1. added gallium atom in amorphous SiOₓ at x = 1.5, mean over cells' lowest sites: r²SCAN (remark: not checked against measurements; the glass is a bond-switching model; a charge between them is left out, as it didn't stay on the guest; inside a band) (3+/+) thermodynamic transition level above the valence band edge -0.97 eV
2. wurtzite AlN (P63mc), Ge on N's site, in its lowest form at each charge: HSE (remark: not checked against measurements) (0/-) thermodynamic transition level above the valence band edge 2.93 eV, pressure coefficient of the (0/-1) charge transition level with respect to the valence band edge 10 meV/GPa, pressure dependence of the (0/-1) level depth below E_C, d(E_C − E_T)/dP 34 meV/GPa